{"formula": "TaPb₂K₃S₆", "sg": "C2/m, monoclinic", "xc": "r²SCAN+rVV10 shifted to the HSE06 gap", "α_direct at λ = 589 nm [per μm]": 32}
{"formula": "Cs2BaSn2Se4", "sg": "C2/m", "xc": "r²SCAN+rVV10 shifted to the HSE06 gap", "α_direct at λ = 589 nm [per μm]": 12}
{"formula": "At₂Br", "sg": "C2, monoclinic", "xc": "r²SCAN shifted to the HSE06 gap + spin-orbit coupling", "α_direct at λ = 589 nm [per μm]": 39}
{"formula": "C₁₄H₁₁N₃S₂", "sg": "P1̄, triclinic", "xc": "r²SCAN+rVV10 shifted to the HSE06 gap", "α_direct at λ = 589 nm [per μm]": 37}
{"formula": "K2MoBr6", "sg": "I4/m", "xc": "r²SCAN+U+rVV10 shifted to the HSE06 gap", "α_direct at λ = 589 nm [per μm]": 9.6}
{"formula": "CuAgFr₂F₆", "sg": "I4/mmm, tetragonal", "xc": "r²SCAN shifted to the HSE06 gap", "α_direct at λ = 589 nm [per μm]": 1.4}
{"formula": "RuKIO₆", "sg": "P312, trigonal", "xc": "r²SCAN shifted to the HSE06 gap", "α_direct at λ = 589 nm [per μm]": 20}
{"formula": "Ho2SiAt2", "sg": "R-3m", "xc": "r²SCAN+rVV10 shifted to the HSE06 gap", "remark": "4f levels left out", "α_direct at λ = 589 nm [per μm]": 32}
{"formula": "GaCeTe₂", "sg": "P2₁/m, monoclinic", "xc": "r²SCAN+rVV10 shifted to the HSE06 gap", "α_direct at λ = 589 nm [per μm]": 9.5}
{"formula": "Np₂InK₃S₆", "sg": "C2/m, monoclinic", "xc": "r²SCAN+rVV10 shifted to the HSE06 gap", "α_direct at λ = 589 nm [per μm]": 4.7}
{"formula": "AgRhBr4", "sg": "C2/m", "xc": "r²SCAN+rVV10 shifted to the HSE06 gap", "α_direct at λ = 589 nm [per μm]": 9.4}
{"formula": "Ti₆BaO₁₂", "sg": "C2/m, monoclinic", "xc": "r²SCAN+U shifted to the HSE06 gap", "α_direct at λ = 589 nm [per μm]": 15}
{"formula": "Np₂O₅Cl₄", "sg": "P1̄, triclinic", "xc": "r²SCAN shifted to the HSE06 gap + spin-orbit coupling", "α_direct at λ = 589 nm [per μm]": 5.8}
{"formula": "CdTeAt", "sg": "C2/m", "xc": "r²SCAN shifted to the HSE06 gap + spin-orbit coupling", "α_direct at λ = 589 nm [per μm]": 9.6}
{"formula": "V₂TiLi₃O₆", "sg": "P1̄, triclinic", "xc": "r²SCAN+U shifted to the HSE06 gap", "α_direct at λ = 589 nm [per μm]": 29}
{"formula": "C₂₂H₁₈Br₄O₄", "sg": "C2/m, monoclinic", "xc": "r²SCAN+rVV10 shifted to the HSE06 gap", "α_direct at λ = 589 nm [per μm]": 9.1, "η_max of an ideal 0.5 μm thick solar cell (direct transitions only) [%]": 21.0}
{"formula": "AgTl₂ICl₆", "sg": "C2/m, monoclinic", "xc": "r²SCAN+rVV10 shifted to the HSE06 gap", "α_direct at λ = 589 nm [per μm]": 21}
{"formula": "Rb2P3", "sg": "Fddd", "xc": "r²SCAN+rVV10 shifted to the HSE06 gap", "α_direct at λ = 589 nm [per μm]": 21}
{"formula": "C₂N₃S₃", "sg": "P2₁/c, monoclinic", "xc": "r²SCAN+rVV10 shifted to the HSE06 gap", "α_direct at λ = 589 nm [per μm]": 6.9}
{"formula": "Ru₂MnCsO₈", "sg": "P1̄, triclinic", "xc": "r²SCAN shifted to the HSE06 gap", "α_direct at λ = 589 nm [per μm]": 24}
{"formula": "Ti₂Cr₂LaCa₃O₁₂", "sg": "P1, triclinic", "xc": "r²SCAN+U shifted to the HSE06 gap", "α_direct at λ = 589 nm [per μm]": 2.0}
{"formula": "MgCr₂O₁₀P₂", "sg": "P1̄, triclinic", "xc": "r²SCAN+U shifted to the HSE06 gap", "α_direct at λ = 589 nm [per μm]": 22}
{"formula": "Cu₃KRb₄F₁₂", "sg": "I4/mmm, tetragonal", "xc": "r²SCAN shifted to the HSE06 gap", "α_direct at λ = 589 nm [per μm]": 30}
{"formula": "SrSe₂", "sg": "Pnma, orthorhombic", "xc": "r²SCAN+rVV10 shifted to the HSE06 gap", "α_direct at λ = 589 nm [per μm]": 41}